First-principles data

[r²SCAN+DMFT at 600 K with a fixed double counting, paramagnetic] LaMn2Si2 (I4/mmm), double counting: fixed, kelvin: 600: paramagnet's gap by DMFT = 0.0 eV, paramagnet's largest lasting local moment along one axis by DMFT = 2.66 μB, largest instantaneous local moment along one axis by DMFT = 3.08 μB